With LAK on r2SCAN geometries, we obtain for an H on metal at interstitial H (charge -1) in amorphous mixed oxide of indium, gallium and zinc in the atomic proportions 1:1:2 (remark: such values missed their lab check, which had only other elements; a learned potential made the glass; some sites include a lasting rearrangement of the glass; most sites probably have a lower form) a size of the quadrupole coupling C_Q of ²H (mean over the 4 sites where it's bonded to 2 Zn) of 0.048 MHz.
Calculations on gaseous Hf(O)H (name: hydridooxohafnium) with B2GP-PLYP-D3(BJ)//ωB97X-D3(BJ) (remark: not checked against measurements) yield a vertical IP of 7.40 eV, a first adiabatic ionization energy (cation relaxes to a rearranged structure) of 7.47 eV, a vertical EA of 1.37 eV, an adiabatic EA of 1.42 eV and a VDE (anion) of 1.46 eV.
Calculations on the gas-phase dissociative electron attachment e⁻ + EtNH2 → NH2CH2CH2⁻ + H (parent molecule: ethylamine) with B2GP-PLYP-D3(BJ)//ωB97X-D3(BJ) (remark: not checked against measurements) yield a thermodynamic threshold (T = 0 K) of 4.03 eV.
Calculations on an In atom (bonded to 5 O at 2.11 to 2.21 Å) in amorphous form of InGaZnO₄ (quenched sample no. 2, free of defects) with r2SCAN with semicore states (remark: such values missed their lab check, which had only other elements; a learned potential made the glass) yield a ¹¹⁵In quadrupolar coupling constant C_Q of 298 MHz.